Computed values

[V(C2H4O2)(OH)(H2O)4]2+ in water, octahedral, triplet, ligand bound by 1 carboxyl O, protonated at carboxyl O; ligand, in any protonation state: acetate by ωB97M-V/SMD//B3LYP-D4 with no outer waters -> Wiberg bond order between vanadium and the coordinated carboxyl oxygen 0.37, V–hydroxido Wiberg BO 0.78, smallest WBI between V and a coordinated water molecule 0.30, maximum V–OH₂ Wiberg bond index 0.34